Simulation summary

Compound	Space group	Case	Method	Remark	Result
the gas-phase dissociative electron attachment e⁻ + SiBrI → SiBr + I⁻	-	-	PBE0-D3(BJ)//ωB97X-D3(BJ)	not checked against measurements	reaction threshold energy from thermochemistry at 0 K -0.03 eV
gas-phase reaction between SiF4 and SiCl2 yielding the insertion product SiCl2FSiF3	-	-	ωB97X-D3(BJ)	-	separation in the product of the silicon and fluorine atoms whose bond was cleaved 3.22 Å; Mayer bond index for the cleaved Si-F bond in the product 0.00; Si-Si distance (new bond in the product) 2.32 Å; Si-Si Mayer bond order (new bond in the product) 0.90; new Si–F bond length in the product 1.59 Å; MBO of the newly formed Si–F bond in the product 1.17
amorphous InGaZnO4 (cooled at 270 K/ps)	-	H atom (neighbours Zn at 1.62 Å (which has 3 O), Zn at 1.72 Å (4 O); nearest O at 2.89 and 3.06 Å) at an O vacancy holding two H (charge +2; as one H on metal and a hydroxyl; the missing O was bonded to 3 Zn; nearest metals Zn at 1.8 Å, Zn at 2.2 Å, Zn at 2.5 Å, Zn at 3.2 Å and In at 3.7 Å)	HSE06 on r²SCAN geometries	such values missed their lab check, which had only other elements; a learned potential made the glass	²H NMR quadrupolar coupling parameter C_Q 0.065 MHz; asymmetry parameter η of the electric field gradient tensor 0.48
bare Cu(111)	-	S atom (bonded to 3 O and C) of intact adsorbed MeSO3H, coverage 1.14 per nm²	r²SCAN+rVV10	-	shortest S–O bond length 1.42 Å; S-O bond length (max) 1.58 Å; S–C bond length 1.76 Å; height along the surface normal, measured from the adsorbate-free slab's topmost heavy atom 3.4 Å
amorphous Al2O3 with 7.2 OH per nm²	-	reaction O-H* + Hf(OtBu)4 → O-Hf(OtBu)3* + tBuOH (Hf(OtBu)4 = tetrakis(tert-butoxo)hafnium), 2.22 nm² cell, gas at 10 Pa	transition-state theory on rev-vdW-DF2//r²SCAN+rVV10	this method missed its lab check on sticking probabilities; an approximate top, which may be no true saddle; includes a surface proton's move; one patch of a glass that a learned potential made; other bonds change too; the slab has a lower form	Arrhenius activation energy of the reaction from the adsorbed state at 250 °C 0.23 eV; log10 k_fwd (k_fwd in s⁻¹, adsorbed reactant) at 250 °C 10.0
aluminium (Al)	#225	random distribution of interstitial oxygen, 12.0 defects per 100 lattice sites, static lattice, directionally averaged	LDA + Kubo-Greenwood on PBEsol geometries	not checked against measurements	residual resistivity ρ_0 32.9 micro-ohm cm; ρ_res/c (c = defect concentration) 2.7 μΩ cm per % of sites
lithium metatantalate (LiTaO3)	#161	LiNbO3-type, uniaxial compression along [10-10], other stress components relaxed	DFT-r2SCAN	-	(V − V_0)/V_0 at 0.8% strain in compression -0.5 %; (V − V_0)/V_0 at 2% strain in compression -1.2 %; (V − V_0)/V_0 at 4% strain in compression -2.4 %; (V − V_0)/V_0 at 6% strain in compression -3.5 %; (V − V_0)/V_0 at 8% strain in compression -4.6 %; (V − V_0)/V_0 at 10% strain in compression -5.8 %
LaMg2Cu9	#194	structure optimized with r2SCAN	HSE06 + Boltzmann transport with a constant mean free path	not checked against measurements	transverse orbital magnetoresistance Δρ/ρ at Bλ = 100 T nm (averaged over three axes) 11 %; transverse orbital magnetoresistance Δρ/ρ at Bλ = 1000 T nm (averaged over three axes) 210 %; longitudinal orbital magnetoresistance Δρ/ρ at Bℓ = 100 T nm, averaged over three axes 3.7 %; longitudinal orbital magnetoresistance Δρ/ρ at Bℓ = 1000 T nm, averaged over three axes 39 %
gaseous FeBr⁺	-	quintet, cation of: iron monobromide	ωB97X-D3(BJ)	-	zero-point vibrational energy 0.024 eV; ω_e 386 cm-1
gas-phase electron-impact dissociative ionization Mo(CF3)Cl5 + e⁻ → Cl⁺ + Mo(CF3)Cl4 + 2e⁻	-	-	ωB97M-V//ωB97X-D3(BJ)	not checked against measurements	reaction threshold energy from thermochemistry at 0 K 14.23 eV
bare Ru(0001)	-	ordered monolayer of the phosphonic acid C10H6F17O3P (R-PO(OH)2 → RPO3* + H2, R = 1H,1H,2H,2H-perfluorodecyl)	BEEF-vdW on rev-vdW-DF2 geometries	not checked against measurements; a small difference, which magnifies errors	incremental reaction energy per added molecule (2.27 → 2.65 nm⁻², negative if exothermic) -3.4 eV; incremental reaction energy per added molecule (2.65 → 3.17 nm⁻², negative if exothermic) -2.6 eV
baddeleyite (zirconium oxide)	-	N(O) defect, charge -1, at a 4-fold site of O, C1 symmetry, atom: the defect's N, with 4 Zr and 1 O as neighbours	HSE06 at r²SCAN's lattice	-	Einstein frequency along the stiffest axis (all other atoms fixed) 636 cm-1
amorphous phase of In-Ga-Zn-O with 2:2:1 cation stoichiometry	-	In atom (bonded to 6 O at 2.11 to 2.34 Å), undefected host, quenched structure no. 7	HSE06 on r²SCAN geometries	such values missed their lab check, which had only other elements; a learned potential made the glass	quadrupole coupling constant C_Q of ¹¹⁵In 154 MHz
dissociation of adsorbed CH3C(C)CH2 into adsorbed CH3C(C)CH and H on Mo(110)	-	-	r²SCAN+rVV10//rev-vdW-DF2	not checked against measurements	ΔE of reaction with adsorbates at infinite separation -0.63 eV
α-quartz SiO2	P3221	F on O's site next to Mg on Si's site, charge 0, spin 1/2, about C1 symmetry, nucleus: O with 1 Si at 1.56 Å and 1 Mg at 1.82 Å, 3.16 Å from the atom with the most spin	DFT-HSE06	HSE06, which gave the structure, may spread the hole too far	isotropic ¹⁷O hyperfine constant A_iso -1.70 MHz; anisotropic part b of the ¹⁷O hyperfine interaction (A∥ = a_iso + 2b) -5.61 MHz; ¹⁷O C_Q -2.49 MHz; η_Q 0.56; site spin magnetisation (Voronoi-cell integration) 0.033 electrons; PAW-sphere p spin population of the atom 0.029 electrons
reaction 1/2 [Cu(iPr-amd)]2(g) + 7/2 [Al(CH3)2Cl]2(g) + 7/2 H2(g) → CuAl2(s) + Al(iPr-amd)(CH3)2(g) + 4 Al(CH3)3(g) + 7 HCl(g)	-	iPr-amd: N,N'-diisopropylacetamidinate	ωB97M-V with measured sublimation enthalpies and rev-vdW-DF2's formation energy of the solid	this method missed its lab check	reaction enthalpy at 298 K 10.78 eV
Pd(001)/P4mm-BaTiO3(001)/Pd(001) junction in short circuit	-	17 cation planes thick, ending in TiO2, fcc Pd strained to fit the film, abrupt single-domain model, planes counted from the interface that the polarization points away from	r²SCAN+rVV10	not checked against measurements	cation ⟨q_Bader⟩ in cation layer 7 2.30 e; cation ⟨q_Bader⟩ in cation layer 8 1.56 e; cation ⟨q_Bader⟩ in cation layer 9 2.30 e; cation ⟨q_Bader⟩ in cation layer 10 1.56 e; cation ⟨q_Bader⟩ in cation layer 11 2.30 e; cation ⟨q_Bader⟩ in cation layer 12 1.56 e
gas-phase reaction BCl2(NEt2) → BCl2 + NEt2	-	-	a collision-limit estimate on ωB97M(2)//PBE0-D3(BJ)	not checked against measurements	upper limit of log10 k∞ (k∞ in s⁻¹) at 200 °C -38.3; upper limit of log10 k∞ (k∞ in s⁻¹) at 300 °C -28.1; upper limit of log10 k∞ (k∞ in s⁻¹) at 400 °C -21.0
dissociative ionization of gas-phase Si(O)H by electron impact to give SiH⁺ + O + 2e⁻	-	-	r²SCAN-D4//ωB97X-D3(BJ)	not checked against measurements	reaction threshold energy from thermochemistry at 0 K 14.43 eV
hexagonal lanthanum(III) oxide	#164	Zr(i) defect, in the most stable geometry along its diffusion pathway	DFT-r2SCAN	not checked against measurements	minimum eigenvalue of the elastic dipole tensor P(q = +4), electron chemical potential at the VBM (positive for a defect that expands the host) 11.3 eV; P_2 (principal elastic dipole components ordered P_1 ≤ P_2 ≤ P_3, positive = expansive), q = +4, E_F = E_VBM 13.2 eV; elastic dipole tensor, max. principal value (q = +4, E_F at VBM, > 0 for expansion) 39.3 eV
Si(110) covered with hydrogen except at the reacting site	-	band of the Si-H stretch of SiH bonded to Ge and two Si (one mode per cell) at the reacting site after the step SiH2Cl2(g) → SiH2Cl* + Cl* (at two bonded surface atoms (bare Ge and bare Ge)), lateral cell size 1.3 nm²	DFT-PBEsol	not checked against measurements; the product may have lower forms; rough, from few k-points	in-plane IR intensity per cell (x + y) 62 km/mol
Al-terminated D513 Cu2Al3(0001) with a flat, clean surface	-	cleavage plane chosen to leave the surface layer 0.95 Å above the adjacent (Cu) layer, primitive (1×1) cell	DFT-r2SCAN	-	top interlayer relaxation Δd_12 (negative = contraction) -4.8 %
SrTiO3 (perovskite, 4 f.u. cell, 1 Hf in place of Ti)	-	epitaxial (001) film, +2% in-plane biaxial strain, P1 symmetry, axes a_pc ≤ b_pc	PBEsol on r²SCAN+rVV10 geometries	not checked against measurements; for one orientation of the dopants	site-averaged aa component of the Sr Born effective charge tensor 2.57 e; mean Born charge of strontium in the b direction 2.57 e; mean Z*_cc(Sr) 2.49 e; site-averaged aa component of the Hf Born effective charge tensor 6.35 e; mean Born charge of hafnium in the b direction 6.35 e; mean Z*_cc(Hf) 6.44 e
atomic H adsorbed on Si-terminated CoSi2(111) precovered with 4.0 (Cp) per nm²	-	simulation cell of 1.49 nm² in the surface plane	optB88-vdW//rev-vdW-DF2	the same calculation in rev-vdW-DF2 missed its lab check on clean surfaces	E_form (ref. H2(g)) -0.42 eV